Q: What does DFT (LDA) give for NiAs-type niobium monosulfide (space group P6_3/mmc, hexagonal) (+3% biaxial strain parallel to (10-10))?
A: The lowest optical phonon at the zone centre (negative if imaginary) is 124.1 cm⁻¹.

Task: estimate the DFT (LDA) result for TlO3Cl (space group R3m).
Answer: computed band gap 4.29 eV

Q: What does SevenNet-l3i5 (machine-learned potential) give for trigonal SnCo3Fe2 (space group P-3m1, trigonal)?
A: The energy of formation is -0.06 eV per atom.

Q: What does DFT-r2SCAN give for tetragonal Y2LaO4I (space group P4/mmm, tetragonal) (remark: without LO-TO splitting)?
A: The top optical phonon is 527 cm⁻¹.

Task: estimate the HISS result for orthorhombic Pd3Na2 (space group Immm, orthorhombic).
Answer: volume 20.7 Å³ per atom

Q: What does DFT-r2SCAN give for monoclinic PtBaSb2 (space group P2/m, monoclinic) (constrained to the BaPtAs2 lattice) (remark: doubtful: two programs disagree under PBEsol)?
A: The Drude plasma energy (mean over directions) is 3.039 eV and the resistivity times mean free path, ρλ (mean over directions) is 46.21 10⁻¹⁶ Ω m².

Q: What does DFT-PBEsol give for orthorhombic Ga2Al2P2AsSb (space group Pmm2, orthorhombic)?
A: The volume is 22.8 Å³ per atom.

Task: estimate the DFT-PBEsol result for orthorhombic molybdenum trioxide (MoO3) (space group Pbcm, orthorhombic).
Answer: highest zone-centre vibration of the computed cell 999.4 cm⁻¹

Task: estimate the DFT (LDA) result for Cd3Zn2STe4 (space group Cm) (-3.6% biaxial strain in the (010) plane, other dimensions held).
Answer: computed smallest direct gap 0.779 eV

Task: estimate the DSH result for MgZnS2 (space group I-42d).
Answer: computed smallest direct gap 4.607 eV

Q: What does DFT-HSE06 give for tetragonal CuRbO (space group I4/mmm, tetragonal)?
A: The computed band gap is 2.75 eV.

Task: estimate the DD-r2SCANH result for trigonal PdRb2F6 (space group P-3m1, trigonal) (constrained to the K2PdF6 lattice).
Answer: computed smallest direct gap 7.123 eV

Q: What does DFT-PBEsol give for Ba4GeP (space group P4/mmm)?
A: The density of states within about 0.2 eV of the Fermi level is 0.742 states/eV per atom, the shear modulus (Hill average) is 9.92 GPa, the Young's modulus (Hill average) is 26.54 GPa, the elastic constant C11 is 41.07 GPa, the elastic constant C12 is 26.96 GPa and the elastic constant C13 is 13.50 GPa.

Task: estimate the DFT-PBEsol result for trigonal VZrN (space group P3m1, trigonal).
Answer: bulk modulus 198 GPa

Task: estimate the MACE-MPA-0 (machine-learned potential) result for orthorhombic Cu3SrBaO5 (space group Amm2, orthorhombic) (under biaxial strain of -3% in the (001) plane, other dimensions fixed).
Answer: energy relative to the unstrained cell 17.77 meV/atom and mean in-plane stress, positive in tension -7.079 GPa

Q: What does PET-MAD-S 1.6+D3(BJ) (machine-learned potential) give for tungstenite (tungsten disulfide) (space group P6_3/mmc, hexagonal) (shear strain of +4.5% between the [0001] and [1-100] directions)?
A: The energy relative to the unstrained cell is 1.063 meV/atom and the shear stress is 0.138 GPa.

Q: What does GFN1-xTB (tight binding) give for GaAl3As3Sb (space group P3m1) (-2.4% biaxial strain in the (0001) plane)?
A: The lowest optical phonon at the zone centre (negative if imaginary) is -33.33 cm⁻¹.

Q: What does DFT-r2SCAN give for GaAlP2 (space group P-4m2) (-1.6% biaxial strain in the (110) plane)?
A: The lattice constant a is 3.862 Å, the lattice constant c is 10.73 Å, the density is 3.293 g/cm³, the mean distance to the nearest neighbour is 2.350 Å, the shortest distance from Ga to its first shell of neighbours is 2.348 Å and the longest distance from Ga to its first shell of neighbours is 2.353 Å.

Task: estimate the DFT-r2SCAN result for trigonal Ga3AsN2 (space group P3m1, trigonal).
Answer: density 5.872 g/cm³, mean distance to the nearest neighbour 2.026 Å, lattice constant a 3.434 Å, lattice constant c 8.640 Å and mean distance from the N site to its 4 nearest neighbours 2.033 Å

Q: What does DFT (LDA) give for hexagonal PtTiSi (space group P6_3mc, hexagonal)?
A: The volume is 14.7 Å³ per atom.

Q: What does DFT-r2SCAN give for orthorhombic MgCa2PAs (space group Cmc2_1, orthorhombic)?
A: The static permittivity is 14.5.

Q: What does DFT-r2SCAN give for monoclinic Al2Au2SSe3 (space group C2, monoclinic)?
A: The lattice constant a is 11.94 Å, the lattice constant b is 6.036 Å, the lattice constant c is 6.054 Å, the density is 6.293 g/cm³, the mean distance to the nearest neighbour is 2.376 Å and the β of the conventional cell is 119.9 °.

Task: estimate the DFT-PBEsol result for tetragonal AuZr2Mg (space group P4mm, tetragonal).
Answer: bulk modulus 84 GPa

Task: estimate the DFT-HSE06 result for tetragonal B2PAs (space group I-42d, tetragonal) (+0.8% biaxial strain parallel to (100)).
Answer: computed smallest direct gap 2.088 eV

Task: estimate the DFT-PBEsol result for KNaO (space group P4/nmm).
Answer: lowest optical phonon at the zone centre (negative if imaginary) 78.57 cm⁻¹

Task: estimate the DFT-PBEsol result for monoclinic GaTlNa2Se6 (space group Cm, monoclinic) (remark: doubtful).
Answer: mean electronic relative permittivity 31.53 and long-wavelength refractive index (mean over directions) 5.615

Q: What does revPBE0+SOC give for rhombohedral ordered GaP0.5Sb0.5 (space group R3m, rhombohedral) (-1.2% biaxial strain parallel to (0001))?
A: The volume is 24.3 Å³ per atom.

Task: estimate the PET-OMat-S (machine-learned potential) result for NaGdSe2 (space group R-3m) (-0.8% biaxial strain in the (0001) plane) (remark: without LO-TO splitting).
Answer: top optical phonon 182 cm⁻¹

Task: estimate the optPBE-vdW result for tetragonal C2HgN2 (space group I-42d, tetragonal) (P = 2 GPa).
Answer: computed smallest direct gap 4.867 eV

Q: What does DFT-HSE06 give for orthorhombic AlZnY2 (space group Immm, orthorhombic)?
A: The computed band gap is 0.00 eV.

Q: What does TASK give for trigonal InGeCrF6 (space group P3, trigonal) (-0.75% uniaxial deformation along [11-20])?
A: The net moment is 0.33 μB per atom.

Task: estimate the DFT-PBEsol result for orthorhombic ZnRhRuZr (space group Pmmm, orthorhombic).
Answer: bulk modulus 198 GPa